DFT results

r2SCAN+rVV10 predicts that MeSH adsorbed on Co(0001), with a full layer of H in fcc hollows (coverage 1.19 per nm², intact) has a shortest nonbonded distance from S of the adsorbed species to Co of the substrate surface of 3.56 Å, a maximum adsorption-induced C–H bond length change of 0.003 Å, a maximum adsorption-induced S–C bond length change of -0.002 Å and a maximum adsorption-induced S–H bond length change of 0.001 Å.